Relaxed structures from a DFT study of In on B's site at the As core of the 90° Shockley partial in BAs (F-43m)

They can include metastable forms and reference structures, such as a clean host or a free molecule. Learned potentials proposed many of the starting structures, and made any amorphous part.

The defect in the dipole's cell (As288B287In), relaxed in r2SCAN:
576
Lattice="16.5858 -16.6472 0.0114 18.557 16.6472 -0.0169 0 0 13.5337" pbc="T T T"
As 17.331 -14.215 0.02
As 13.28 -11.447 0.014
B 15.235 -10.744 0.013
As 15.199 -8.663 0.012
As 17.185 -5.883 0.011
B 24.941 -5.258 0.018
B 7.252 -5.172 0.009
B 13.258 -5.17 0.006
B 19.149 -5.196 0.005
As 24.97 -3.207 0.029
As 7.189 -3.082 0.002
As 13.337 -3.078 0.004
As 19.227 -3.12 0.007
B 3.214 -2.434 0.024
B 21.2 -2.444 0
As 15.566 -0.31 0.01
B 0.987 0.346 0.031
B 17.558 0.365 0
As 17.791 2.433 0.007
As 29.994 2.373 0.015
As 6.497 2.481 0.004
As 12.065 2.556 0.023
B 25.817 3.014 0.033
B 19.781 3.124 0.004
B 31.935 3.123 0.009
B 14 3.185 0.008
As 25.839 5.132 0.014
As 14.077 5.233 0.009
As 19.886 5.197 0.005
B 27.827 5.843 0
B 16.02 5.907 0.006
B 21.868 5.877 0.008
As 10.26 7.977 -0.007
As 16.054 7.966 0.007
As 21.9 7.962 0.006
B 12.196 8.639 0.015
B 17.993 8.661 0.003
B 23.867 8.654 0.009
As 12.185 10.677 0.032
As 17.976 10.73 0.001
As 23.855 10.749 0.003
B 14.106 11.372 -0.005
B 19.912 11.431 0.001
As 19.837 13.505 0.001
B 15.942 14.176 -0.008
B 26.91 -2.583 0.108
As 2.992 -0.346 0.064
B 6.745 0.388 0.077
B 11.604 0.573 0.295
As 27.214 -0.589 0.41
B 9.952 0.565 0.991
As 18.3 -8.779 1.436
As 29.489 -0.564 1.542
As 9.33 2.54 1.526
B 10.274 -5.123 1.647
As 10.301 -3.006 1.589
B 7.371 5.964 1.642
As 14.403 -14.224 1.71
B 16.333 -13.507 1.713
As 16.233 -11.434 1.703
As 22.049 -11.404 1.691
B 12.238 -10.794 1.701
B 18.206 -10.807 1.657
As 12.169 -8.672 1.664
As 23.945 -8.652 1.676
B 8.277 -7.964 1.706
B 14.119 -7.976 1.666
B 20.158 -7.969 1.652
B 25.884 -8.004 1.696
As 25.877 -5.976 1.705
As 14.22 -5.868 1.707
As 20.101 -5.893 1.694
As 8.284 -5.839 1.696
B 22.052 -5.217 1.694
B 16.192 -5.107 1.666
As 4.243 -3.107 1.717
As 16.274 -3.051 1.673
As 22.119 -3.145 1.697
B 29.703 -2.587 1.695
B 24.07 -2.489 1.712
B 6.199 -2.369 1.729
B 18.288 -2.407 1.694
B 12.384 -2.348 1.681
As 24.24 -0.405 1.682
As 18.482 -0.337 1.687
B 33.23 0.34 1.683
B 14.693 0.379 1.723
B 20.487 0.352 1.666
As 3.647 2.442 1.704
As 20.742 2.418 1.688
As 14.898 2.451 1.702
B 28.861 2.974 1.702
B 16.862 3.132 1.701
B 22.778 3.079 1.691
B 5.523 3.187 1.686
B 11.18 3.308 1.684
As 28.813 5.113 1.691
As 16.964 5.202 1.698
As 22.854 5.169 1.696
As 11.207 5.31 1.693
B 24.853 5.833 1.716
B 13.143 5.939 1.698
B 18.925 5.894 1.697
As 13.162 7.974 1.705
As 18.963 7.969 1.696
As 24.868 7.954 1.702
B 15.091 8.658 1.698
B 20.92 8.662 1.696
As 15.074 10.711 1.697
As 20.908 10.745 1.694
B 16.994 11.418 1.692
B 22.861 11.454 1.695
As 16.92 13.484 1.686
B 18.83 14.196 1.691
As 18.617 16.286 1.698
B 27.807 -5.321 1.755
As 27.801 -3.295 1.798
As 12.729 -0.278 1.766
B 3.968 0.366 1.768
As 26.732 2.312 1.774
As 6.036 -0.272 1.867
B 26.195 0.283 1.936
As 9.847 -0.238 3.027
B 8.353 3.275 3.248
B 9.404 -2.299 3.29
As 32.276 -0.389 3.343
B 23.312 0.318 3.345
B 30.225 0.294 3.315
As 8.336 5.297 3.313
As 17.334 -14.207 3.404
B 19.248 -13.502 3.406
As 13.239 -11.509 3.397
As 19.164 -11.437 3.398
B 15.173 -10.813 3.397
B 21.082 -10.729 3.391
As 14.867 -8.778 3.395
As 9.263 -8.683 3.398
As 21.049 -8.673 3.39
B 11.228 -7.953 3.386
In 17.145 -7.963 3.394
B 22.979 -7.984 3.376
As 22.975 -5.943 3.386
As 11.248 -5.832 3.369
As 17.192 -5.544 3.393
B 24.917 -5.317 3.391
B 13.243 -5.153 3.398
B 7.305 -5.112 3.397
B 19.194 -5.119 3.391
As 24.931 -3.298 3.397
As 30.642 -3.211 3.408
As 13.306 -3.055 3.407
As 19.263 -3.071 3.389
As 7.296 -2.976 3.392
B 3.197 -2.438 3.4
B 15.335 -2.387 3.404
B 21.214 -2.408 3.386
As 2.972 -0.347 3.415
As 15.551 -0.317 3.439
As 21.364 -0.347 3.371
B 0.995 0.353 3.391
B 11.79 0.399 3.442
B 17.565 0.362 3.409
As 17.797 2.432 3.392
As 23.716 2.371 3.414
As 29.945 2.359 3.376
As 12.027 2.485 3.371
As 6.473 2.552 3.393
B 13.975 3.15 3.391
B 19.789 3.121 3.385
B 31.896 3.077 3.378
As 25.837 5.128 3.434
As 14.064 5.213 3.389
As 19.891 5.198 3.386
B 27.831 5.836 3.395
B 16.012 5.894 3.389
B 21.875 5.88 3.387
B 10.254 5.969 3.376
As 10.259 7.993 3.388
As 16.048 7.957 3.387
As 21.909 7.972 3.385
B 12.199 8.639 3.401
B 17.988 8.655 3.387
B 23.883 8.672 3.389
As 12.191 10.67 3.421
As 17.972 10.726 3.384
As 23.883 10.783 3.384
B 14.103 11.382 3.396
B 19.907 11.425 3.384
As 19.828 13.498 3.38
B 15.939 14.177 3.376
B 26.829 -2.595 3.506
B 25.81 3.009 3.476
B 6.927 0.557 3.694
As 26.517 -0.593 3.809
B 8.571 0.554 4.402
As 24.228 -0.56 4.929
As 9.192 2.519 4.926
As 10.289 -3.005 5.041
B 33.22 0.339 5.048
B 7.378 5.952 5.031
As 14.388 -14.228 5.089
B 16.324 -13.514 5.095
As 16.228 -11.44 5.097
As 22.046 -11.396 5.093
B 12.263 -10.76 5.094
B 18.202 -10.813 5.14
As 12.185 -8.655 5.114
As 23.949 -8.655 5.067
B 8.275 -7.968 5.093
B 14.129 -7.966 5.125
B 20.15 -7.979 5.13
B 25.882 -7.987 5.087
As 25.877 -5.957 5.096
As 14.229 -5.867 5.082
As 20.091 -5.907 5.088
As 8.284 -5.846 5.086
B 27.811 -5.306 5.124
B 22.037 -5.24 5.079
B 10.268 -5.125 5.067
B 16.199 -5.107 5.123
As 22.088 -3.186 5.079
As 4.223 -3.125 5.084
As 16.284 -3.054 5.121
B 24.028 -2.575 5.075
B 29.662 -2.511 5.089
B 6.157 -2.373 5.082
B 18.296 -2.405 5.088
B 12.335 -2.342 5.121
As 29.477 -0.42 5.059
As 18.494 -0.336 5.095
B 3.848 0.362 5.12
B 14.576 0.385 5.147
B 20.477 0.357 5.073
As 3.644 2.448 5.091
As 14.883 2.45 5.091
As 20.73 2.425 5.084
B 16.858 3.128 5.083
B 22.748 3.101 5.084
B 28.944 3.078 5.097
B 5.527 3.207 5.091
B 11.13 3.178 5.059
As 11.179 5.237 5.063
As 16.962 5.2 5.081
As 22.843 5.183 5.084
As 28.864 5.167 5.086
B 13.122 5.904 5.081
B 18.925 5.89 5.079
B 24.84 5.857 5.101
As 13.15 7.952 5.088
As 18.963 7.964 5.077
As 24.862 7.964 5.086
B 15.086 8.639 5.079
B 20.919 8.656 5.078
As 15.075 10.693 5.078
As 20.903 10.737 5.074
B 16.992 11.416 5.075
B 22.854 11.441 5.074
As 16.924 13.487 5.07
B 18.837 14.196 5.072
As 18.631 16.286 5.06
As 27.799 -3.276 5.16
As 5.801 -0.292 5.172
As 12.497 -0.253 5.242
As 26.979 2.344 5.167
B 27.527 0.303 5.328
As 18.294 -8.786 5.354
As 8.677 -0.269 6.406
B 9.133 -2.329 6.665
As 21.43 -0.375 6.73
As 32.356 -0.381 6.75
B 23.482 0.307 6.702
B 30.413 0.302 6.716
As 23.749 2.374 6.746
B 8.351 3.254 6.66
As 8.329 5.28 6.717
As 17.331 -14.215 6.792
B 19.258 -13.537 6.81
As 19.179 -11.485 6.814
As 13.28 -11.447 6.785
B 15.235 -10.745 6.789
B 21.085 -10.714 6.784
As 9.252 -8.68 6.795
As 15.199 -8.663 6.782
As 21.106 -8.652 6.805
B 11.209 -7.965 6.789
B 23.023 -7.965 6.78
As 11.26 -5.854 6.754
As 17.186 -5.883 6.779
As 22.998 -5.916 6.774
B 24.941 -5.258 6.788
B 7.253 -5.172 6.777
B 13.258 -5.17 6.776
B 19.149 -5.196 6.78
As 24.97 -3.207 6.798
As 30.644 -3.227 6.763
As 7.189 -3.081 6.769
As 13.337 -3.078 6.78
As 19.227 -3.121 6.778
B 3.214 -2.434 6.79
B 15.342 -2.37 6.798
B 21.2 -2.445 6.768
As 2.992 -0.346 6.832
As 15.567 -0.31 6.802
B 0.987 0.346 6.799
B 6.745 0.388 6.844
B 17.558 0.365 6.775
As 17.791 2.433 6.778
As 29.994 2.372 6.783
As 6.497 2.482 6.773
As 12.065 2.556 6.79
B 25.817 3.013 6.804
B 19.781 3.124 6.774
B 31.935 3.123 6.778
B 14 3.185 6.776
As 25.839 5.131 6.784
As 14.077 5.233 6.775
As 19.886 5.197 6.774
B 27.827 5.842 6.775
B 10.254 5.947 6.751
B 16.02 5.907 6.772
B 21.868 5.877 6.776
As 10.26 7.977 6.76
As 16.054 7.966 6.772
As 21.9 7.962 6.773
B 12.196 8.639 6.781
B 17.993 8.661 6.769
B 23.867 8.653 6.778
As 12.185 10.677 6.798
As 17.976 10.73 6.767
As 23.855 10.749 6.77
B 14.106 11.373 6.763
B 19.912 11.431 6.767
As 19.837 13.505 6.767
B 15.942 14.176 6.76
B 17.171 -7.973 6.853
B 26.91 -2.583 6.877
B 11.605 0.573 7.063
As 27.213 -0.589 7.179
B 9.952 0.565 7.757
As 29.491 -0.557 8.313
As 9.332 2.539 8.291
B 10.275 -5.122 8.418
As 10.3 -3.005 8.358
As 24.238 -0.407 8.45
B 20.484 0.346 8.435
B 7.376 5.963 8.412
As 14.409 -14.218 8.477
B 16.337 -13.507 8.481
As 16.239 -11.434 8.477
As 22.054 -11.407 8.464
B 12.251 -10.784 8.475
B 18.179 -10.742 8.48
As 12.225 -8.672 8.468
As 18.141 -8.66 8.512
As 23.963 -8.653 8.456
B 8.27 -7.965 8.482
B 14.206 -7.97 8.472
B 20.093 -7.963 8.473
B 25.897 -8.004 8.469
As 25.881 -5.975 8.473
As 14.229 -5.873 8.471
As 20.102 -5.897 8.469
As 8.284 -5.839 8.465
B 27.81 -5.319 8.522
B 16.213 -5.187 8.47
B 22.052 -5.218 8.464
As 22.115 -3.15 8.465
As 4.243 -3.109 8.483
As 16.292 -3.102 8.476
B 29.704 -2.582 8.464
B 24.067 -2.49 8.481
B 6.199 -2.371 8.496
B 18.285 -2.42 8.468
B 12.382 -2.349 8.452
As 12.728 -0.277 8.536
As 18.481 -0.347 8.459
B 33.232 0.344 8.451
B 3.972 0.357 8.54
B 14.69 0.387 8.5
As 26.735 2.313 8.543
As 3.654 2.427 8.483
As 20.741 2.414 8.458
As 14.896 2.456 8.474
B 28.868 2.98 8.471
B 16.861 3.134 8.47
B 22.776 3.077 8.46
B 5.526 3.184 8.457
B 11.181 3.308 8.45
As 28.822 5.118 8.463
As 16.963 5.203 8.465
As 22.852 5.167 8.464
As 11.209 5.311 8.458
B 24.851 5.833 8.485
B 13.144 5.941 8.464
B 18.924 5.894 8.464
As 13.165 7.975 8.47
As 18.962 7.969 8.462
As 24.863 7.953 8.473
B 15.093 8.658 8.463
B 20.918 8.662 8.462
As 15.075 10.711 8.464
As 20.907 10.744 8.461
B 16.994 11.418 8.459
B 22.86 11.453 8.462
As 16.92 13.484 8.453
B 18.83 14.195 8.457
As 18.617 16.285 8.465
As 27.803 -3.293 8.566
As 6.038 -0.276 8.635
B 26.193 0.283 8.705
As 9.846 -0.237 9.793
B 8.358 3.272 10.015
B 22.987 -7.983 10.143
As 11.253 -5.833 10.135
B 9.4 -2.297 10.057
As 21.351 -0.368 10.138
As 32.28 -0.386 10.11
B 23.303 0.306 10.111
B 30.237 0.309 10.083
As 29.965 2.383 10.143
As 12.027 2.487 10.138
B 31.925 3.115 10.144
As 8.343 5.293 10.08
B 10.26 5.969 10.143
As 19.828 13.496 10.147
B 15.94 14.179 10.143
As 17.337 -14.212 10.171
B 19.25 -13.507 10.173
As 13.279 -11.45 10.164
As 19.161 -11.439 10.165
B 15.236 -10.746 10.164
B 21.08 -10.726 10.158
As 9.269 -8.683 10.165
As 15.201 -8.662 10.162
As 21.054 -8.668 10.157
B 11.242 -7.954 10.153
B 17.163 -7.968 10.161
As 17.182 -5.888 10.16
As 22.98 -5.943 10.153
B 24.921 -5.316 10.158
B 13.251 -5.158 10.165
B 19.145 -5.2 10.158
B 7.303 -5.112 10.164
As 24.932 -3.298 10.164
As 30.644 -3.209 10.174
As 13.308 -3.06 10.174
As 19.224 -3.127 10.156
As 7.295 -2.977 10.159
B 3.196 -2.444 10.167
B 15.339 -2.399 10.171
B 21.189 -2.443 10.153
As 2.973 -0.357 10.181
As 15.552 -0.323 10.207
B 0.997 0.349 10.158
B 11.788 0.401 10.208
B 17.564 0.36 10.175
As 17.796 2.431 10.159
As 23.711 2.364 10.18
As 6.48 2.548 10.16
B 25.809 3.007 10.244
B 19.788 3.119 10.152
B 13.973 3.158 10.158
As 25.837 5.127 10.201
As 14.063 5.218 10.156
As 19.89 5.197 10.153
B 27.832 5.837 10.162
B 16.011 5.896 10.155
B 21.873 5.879 10.153
As 10.273 7.993 10.154
As 16.048 7.957 10.154
As 21.905 7.971 10.152
B 12.208 8.64 10.168
B 17.988 8.655 10.154
B 23.876 8.672 10.156
As 12.194 10.671 10.188
As 17.971 10.725 10.151
As 23.881 10.783 10.15
B 14.105 11.384 10.162
B 19.906 11.424 10.151
B 26.829 -2.594 10.273
B 6.929 0.554 10.461
As 26.516 -0.592 10.577
B 8.572 0.553 11.171
As 24.226 -0.563 11.696
As 9.194 2.518 11.695
As 12.24 -8.655 11.844
As 18.136 -8.666 11.812
As 23.967 -8.656 11.821
B 20.087 -7.973 11.843
B 25.895 -7.987 11.848
As 20.092 -5.91 11.847
B 22.037 -5.241 11.843
B 10.268 -5.123 11.83
As 22.085 -3.191 11.844
As 10.287 -3.004 11.805
B 24.025 -2.577 11.84
B 6.158 -2.375 11.848
B 18.293 -2.419 11.848
As 29.48 -0.413 11.822
B 33.222 0.343 11.813
B 20.474 0.351 11.838
As 3.65 2.433 11.845
As 20.728 2.421 11.849
B 16.857 3.13 11.848
B 22.745 3.099 11.85
B 11.13 3.179 11.826
As 11.181 5.237 11.831
As 16.961 5.202 11.847
As 22.842 5.181 11.85
As 28.873 5.173 11.849
B 13.123 5.906 11.849
B 18.924 5.89 11.845
B 7.383 5.95 11.794
As 18.961 7.965 11.845
As 24.857 7.964 11.848
B 15.088 8.64 11.847
B 20.917 8.656 11.845
As 15.076 10.693 11.845
As 20.902 10.737 11.841
B 16.993 11.415 11.842
B 22.853 11.44 11.842
As 16.924 13.487 11.837
B 18.837 14.196 11.839
As 18.631 16.286 11.826
As 14.393 -14.221 11.856
B 16.329 -13.513 11.86
As 16.234 -11.439 11.856
As 22.051 -11.399 11.853
B 12.275 -10.751 11.854
B 18.175 -10.747 11.851
B 8.268 -7.969 11.851
B 14.215 -7.961 11.853
As 25.881 -5.956 11.862
As 14.237 -5.872 11.851
As 8.283 -5.846 11.85
B 27.814 -5.304 11.89
B 16.219 -5.186 11.853
As 27.801 -3.274 11.926
As 4.223 -3.127 11.852
As 16.303 -3.105 11.852
B 29.664 -2.507 11.853
B 12.333 -2.342 11.884
As 5.803 -0.296 11.939
As 18.493 -0.345 11.857
B 3.851 0.352 11.882
B 14.573 0.393 11.904
As 26.983 2.347 11.931
As 14.881 2.455 11.853
B 28.95 3.085 11.862
B 5.53 3.203 11.854
B 24.837 5.856 11.866
As 13.153 7.953 11.857
As 12.495 -0.252 12.006
B 27.53 0.306 12.092
As 8.677 -0.269 13.173
B 9.133 -2.33 13.431
B 8.351 3.254 13.427
B 19.258 -13.537 13.536
As 19.179 -11.485 13.519
B 21.085 -10.715 13.537
As 9.252 -8.68 13.538
As 21.106 -8.652 13.512
B 11.209 -7.964 13.514
B 17.171 -7.973 13.473
B 23.024 -7.965 13.506
As 11.26 -5.854 13.513
As 22.998 -5.916 13.533
As 30.644 -3.228 13.528
B 15.342 -2.369 13.52
As 21.43 -0.374 13.495
As 32.356 -0.381 13.514
B 23.482 0.307 13.467
B 30.413 0.302 13.483
As 23.75 2.374 13.511
As 8.329 5.28 13.483
B 10.254 5.947 13.519
